Calculated properties

formula; space group; system; method; result; measured
AgHSe; No. 9; -; WC; "photon energy at which the absorption coefficient reaches 10 μm⁻¹ 1.945 eV; R(589 nm) 32.11 %; real part of the complex refractive index at 589 nm 3.475; imaginary part of the refractive index at 589 nm 0.669; real part of the complex refractive index at 193 nm 1.900; imaginary part of the refractive index at 193 nm 1.512"; -
Pb₂Lu₂O₇; No. 227; lattice parameters set to Lu₂Ru₂O₇ values; DFT-HSE06; "photon energy at which the absorption coefficient reaches 10 μm⁻¹ 4.319 eV; R(589 nm) 13.62 %; real part of the complex refractive index at 589 nm 2.170; imaginary part of the refractive index at 589 nm 0.000; real part of the complex refractive index at 193 nm 2.286; imaginary part of the refractive index at 193 nm 0.660"; -
SiC; No. 156; -2% [11̄00] uniaxial strain; EV93; "photon energy at which the absorption coefficient reaches 10 μm⁻¹ 4.748 eV; R(589 nm) 21.39 %; real part of the complex refractive index at 589 nm 2.721; imaginary part of the refractive index at 589 nm 0.000; real part of the complex refractive index at 193 nm 3.942; imaginary part of the refractive index at 193 nm 1.509"; unstrained SiC (phase not stated): refractive index = 2.654
Sr₂Ca₂AsBiO; No. 107; biaxial ε∥ = -1.5%, (110) plane; DFT-PBEsol; "photon energy at which the absorption coefficient reaches 10 μm⁻¹ 1.927 eV; R(589 nm) 36.59 %; real part of the complex refractive index at 589 nm 3.862; real part of the complex refractive index at 193 nm 1.217; imaginary part of the refractive index at 193 nm 1.774"; -
pyrite-type GeN₂; -; -; evGW@r2SCAN; "photon energy at which the absorption coefficient reaches 10 μm⁻¹ 5.250 eV; R(589 nm) 17.29 %; real part of the complex refractive index at 589 nm 2.424; imaginary part of the refractive index at 589 nm 0.000; real part of the complex refractive index at 193 nm 3.013; imaginary part of the refractive index at 193 nm 0.401"; -
ZnGeO₃ ilmenite; -; biaxially strained by -2.25% in the (112̄0) plane, cell otherwise fixed; DFT-HSE06; "photon energy at which the absorption coefficient reaches 10 μm⁻¹ 6.066 eV; R(589 nm) 9.401 %; real part of the complex refractive index at 589 nm 1.884; imaginary part of the refractive index at 589 nm 0.000; real part of the complex refractive index at 193 nm 2.167; imaginary part of the refractive index at 193 nm 0.199"; -
O3-ScNaO₂; -; -; TASK; "photon energy at which the absorption coefficient reaches 10 μm⁻¹ 5.965 eV; R(589 nm) 8.343 %; real part of the complex refractive index at 589 nm 1.812; imaginary part of the refractive index at 589 nm 0.000; real part of the complex refractive index at 193 nm 2.330; imaginary part of the refractive index at 193 nm 1.165"; -
ordered GaP₀.₂₅As₀.₂₅Sb₀.₅; No. 38; under 1 GPa; DFT-HSE06; "photon energy at which the absorption coefficient reaches 10 μm⁻¹ 2.193 eV; R(589 nm) 34.86 %; real part of the complex refractive index at 589 nm 3.846; imaginary part of the refractive index at 589 nm 0.365; real part of the complex refractive index at 193 nm 1.432; imaginary part of the refractive index at 193 nm 2.731"; -
CuAu-ordered CuInS2; P-4m2; +1% uniaxial strain along [110], other dimensions held; rMS-RPBEl; "photon energy at which the absorption coefficient reaches 10 μm⁻¹ 1.657 eV; R(589 nm) 24.39 %; real part of the complex refractive index at 589 nm 2.714; imaginary part of the refractive index at 589 nm 0.752; real part of the complex refractive index at 193 nm 1.885; imaginary part of the refractive index at 193 nm 1.617"; unstrained CuInS2 (chalcopyrite, I-42d): refractive index = 2.6
PdTeO₃; No. 11; biaxial ε∥ = +1%, (001) plane; rev-vdW-DF2; "photon energy at which the absorption coefficient reaches 10 μm⁻¹ 1.718 eV; R(589 nm) 28.51 %; real part of the complex refractive index at 589 nm 3.016; imaginary part of the refractive index at 589 nm 0.865; real part of the complex refractive index at 193 nm 1.649; imaginary part of the refractive index at 193 nm 1.522"; -
Rb2InBiI6; Fm-3m; -; M06-2X; "photon energy at which the absorption coefficient reaches 10 μm⁻¹ 3.098 eV; R(589 nm) 17.41 %; real part of the complex refractive index at 589 nm 2.432; imaginary part of the refractive index at 589 nm 0.000; real part of the complex refractive index at 193 nm 1.262; imaginary part of the refractive index at 193 nm 1.085"; -
4H-SnS₂; -; -; DD-RSH-CAM; "photon energy at which the absorption coefficient reaches 10 μm⁻¹ 3.341 eV; R(589 nm) 21.53 %; real part of the complex refractive index at 589 nm 2.731; imaginary part of the refractive index at 589 nm 0.000; real part of the complex refractive index at 193 nm 3.093; imaginary part of the refractive index at 193 nm 1.814"; SnS2 (P-3m1): refractive index = 2.85 (at 589 nm, middle principal value)